Computed values

According to DFT (PBEsol), Pt5Pb in Cmmm has an E_form of 0.00 eV per atom.
At the EAM (force field) level, PtAuAg2 in No. 166 (1:1 superlattice) shows an atomic volume of 16.1 Å^3/atom.
At the PBEsol+DMFT level, CoPd2InSb in No. 187 shows a highest long-lived on-site d-electron moment in the paramagnetic (PM) phase of 0.318 μB, a largest instantaneous d-shell moment m_inst of 1.392 μB and a quasiparticle mass enhancement of 1.365.
At the HSE06 hybrid DFT level, Cs2AuCuTeSe in No. 8 (1:1 superlattice) shows an E_form of -0.83 eV per atom.
According to PET-OMat-S (machine-learned potential), InGa3PNAs2 in No. 25 (1:1 superlattice) has an isotropic shear modulus μ (Hill approximation) of 28.16 GPa, a VRH-averaged elastic modulus E of 74.78 GPa, a highest Γ-point phonon frequency of the simulation cell of 413.3 cm^-1, a polycrystalline Poisson's ratio ν (Hill average) of 0.328, an empirical Vickers hardness estimate of 4.252 GPa and a longitudinal acoustic velocity (polycrystalline average) of 4.605 km s⁻¹.
According to DFT (PBEsol), PtGeTe in P213 has an E_form of -0.50 eV per atom.
According to AM05, CuAsSe in No. 62 has an average DOS within approximately ±0.4 eV of the Fermi level of 0.132 states/eV per atom.
At the DFT-LDA level, W2CoNi in No. 139 shows an atomic volume of 12.5 Å^3/atom.